First-principles data

Within DFT-LDA, NiRuY4 [I422] is found to have a cell volume per atom of 22.3 Å³ per atom.
AgGa4InSSe4Te3 [Cm] was studied in DFT (PBEsol), where its me* equals 0.08 m₀.
Within DFT (r2SCAN), AuBiNa2 [Cmcm] (remark: without LO-TO splitting) is found to have a highest phonon wavenumber at q = 0 (without LO–TO splitting) of 186 cm-1.
YAlB [Cmcm] was studied in DFT (PBEsol), where its longitudinal wave velocity of the polycrystalline aggregate equals 6.335 km/s, its aggregate shear-wave velocity VS equals 3.749 km/s and its Debye temperature derived from elastic moduli equals 480.2 K.
Be5Hf [P6/mmm] was studied in PET-OMAD-S (machine-learned potential) (remark: without LO-TO splitting), where its highest phonon wavenumber at q = 0 (without LO–TO splitting) equals 713 cm-1.
Within DFT (PBEsol), CaLaPtRh [Amm2] (lattice parameters set to CaLaRhNi values) is found to have a mean nearest-neighbour distance of 2.813 Å and a Pt-site bond length averaged over the 2 nearest neighbours of 2.702 Å.
Within r2SCAN+rVV10, Ba2O4PbSr [P4/mmm] is found to have a me* of 0.38 m₀.
CGeSi [Imm2] (+3% [100] uniaxial strain) was studied in DFT (r2SCAN), where its a-axis length equals 3.494 Å, its unit-cell edge length b equals 3.424 Å, its lattice parameter c equals 14.54 Å, its mass per unit volume equals 4.303 g/cc, its mean nearest-neighbour distance equals 2.069 Å and its shortest C–X distance (X in the first shell) equals 2.013 Å.
Pb2SSe4TeZn4 [Cm] (lattice parameters set to Zn4Hg2Se4TeS values) was studied in r2SCANh, where its computed Eg (direct) equals 1.311 eV.
Within DFT (PBEsol), PSc4Te4 [C2/m] is found to have a cell volume per atom of 24.7 Å³ per atom.
Within DFT (r2SCAN), N2O8SnSr [C2/m] is found to have a min. optical phonon freq. at Γ (imag. as negative) of -113.5 cm-1, a one-third of the trace of the high-frequency dielectric tensor of 3.206 and a directionally averaged long-wavelength refractive index of 1.791.
CaLaAgSe3 [P21/m] was studied in DFT (PBEsol), where its B0 equals 50 GPa.
Hf3Si5 [P-62m] was studied in DFT-LDA, where its cell volume per atom equals 15.7 Å³ per atom.
K2RbSc3Se6 [Cm] was studied in mBJ, where its computed E_gap equals 2.22 eV.
GeIn2Ni3 [P6/mmm] (-2.4% biaxial strain in (11-20), no Poisson relaxation) was studied in hybrid DFT (HSE06), where its min. optical phonon freq. at Γ (imag. as negative) equals 36.46 cm-1.
Within hybrid DFT (HSE06), CSnYZr [P-3m1] is found to have a B0 of 108 GPa.